Simulation summary

Co3FeTb2 (space group R-3m, no. 166) by r2SCAN -> bulk modulus B0 115 GPa
Pt15GaB16 (space group Cm) by r2SCAN -> bulk modulus B0 192 GPa
Hf5N4Sc (space group C2/m, no. 12) by LDA -> bulk modulus B0 211 GPa
Nb5Mo (space group P4/mmm) by r2SCAN -> bulk modulus B0 188 GPa
La2O4Pd (space group Cmce, no. 64) by r2SCAN -> bulk modulus B0 132 GPa
Li4Sn4Tb3 (space group Immm, no. 71) by r2SCAN -> bulk modulus B0 55 GPa
SnTa8 (space group Immm, no. 71) by r2SCAN -> bulk modulus B0 192 GPa
Cs2SiSe4 (space group C2/m) by r2SCAN -> bulk modulus B0 13 GPa